First-principles data

Calculations on Co$_{4}$Rh$_{3}$ [R3m, No. 160] with PBEsol+DMFT yield a maximum long-time d-shell magnetic moment in the paramagnetic phase of 0.951 μB and a largest instantaneous d-shell magnetic moment of 1.704 μB.

Calculations on In substituting for Pd in La2Pd2O5 [P42/m] (1 in 8) with PBEsol+DMFT yield a maximum long-time d-shell magnetic moment in the paramagnetic phase of 0.703 μB and a largest instantaneous d-shell magnetic moment of 1.023 μB.

With PBEsol+DMFT, we obtain for BaH$_{2}$Ni$_{3}$V$_{2}$O$_{10}$ [R$\bar{3}$m, No. 166] (remark: not the ground state) a maximum long-time d-shell magnetic moment in the paramagnetic phase of 1.828 μB and a largest instantaneous d-shell magnetic moment of 1.876 μB.

Calculations on Al$_{2}$Ta$_{5}$TiC$_{4}$ [P$\bar{3}$m1, No. 164] with PBEsol+DMFT yield a maximum long-time d-shell magnetic moment in the paramagnetic phase of 0.021 μB and a largest instantaneous d-shell magnetic moment of 1.518 μB.

With PBEsol+DMFT, we obtain for a neutral Ti antisite on the Zr site (Ti$_\text{Zr}$) in ordered Zr$_{0.5}$Ti$_{0.5}$Zn$_{2}$ [F$\bar{4}$3m, No. 216] (calculated in a cell of 24 atoms) a maximum long-time d-shell magnetic moment in the paramagnetic phase of 1.026 μB and a largest instantaneous d-shell magnetic moment of 1.939 μB.

Calculations on CuNiSr$_{2}$Sb$_{2}$ [P$\bar{6}$m2, No. 187] with PBEsol+DMFT yield a maximum long-time d-shell magnetic moment in the paramagnetic phase of 0.302 μB and a largest instantaneous d-shell magnetic moment of 0.939 μB.

With PBEsol+DMFT, we obtain for Ru substituting for Ir in HfMnIr2 [Fm-3m] (1 in 16) a maximum long-time d-shell magnetic moment in the paramagnetic phase of 4.019 μB and a largest instantaneous d-shell magnetic moment of 4.112 μB.

With PBEsol+DMFT, we obtain for NiPd$_{2}$Co$_{2}$(110) [I4mm, No. 107] (3.7 Å thick layer) a maximum long-time d-shell magnetic moment in the paramagnetic phase of 1.717 μB, a largest instantaneous d-shell magnetic moment of 1.931 μB and a quasiparticle mass renormalization of 4.982.